Calculated properties

Task: estimate the r²SCAN molecular dynamics result for the recoil ejection of O from the surface of initially bare Al(111), then modified (added O: 10.9 per nm²) (kick along the outward normal to the O atom, which has 3 O-Al bonds to the surface and lies 0.02 Å below the highest atom, 0.83 nm² cell at 0 K, one trajectory after a recoil of 10.81 eV).
Answer: maximum restoring force F_max on O 5.93 eV/Å, vertical rise Δz of O at maximum force 0.89 Å, off-normal flight angle at the point of O escape 13 deg, tangential kinetic energy of the oxygen atom as it breaks free of the surface 0.04 eV, slab kinetic energy as the O atom clears the surface 0.94 eV and maximum substrate atom displacement at the moment of O escape 1.13 Å

Task: estimate the r²SCAN molecular dynamics result for the recoil ejection of O from the surface of bare bixbyite In2O3(111) (kick 50° from the outward normal at a random open azimuth to the O atom, which has 3 O-In bonds to the surface and is outermost, 1.78 nm² cell at 0 K, one trajectory after a recoil of 7.885 eV).
Answer: maximum restoring force F_max on O 2.55 eV/Å, vertical rise Δz of O at maximum force 0.82 Å, off-normal flight angle at the point of O escape 66 deg, tangential kinetic energy of the oxygen atom as it breaks free of the surface 1.28 eV, slab kinetic energy as the O atom clears the surface 0.93 eV and maximum substrate atom displacement at the moment of O escape 0.48 Å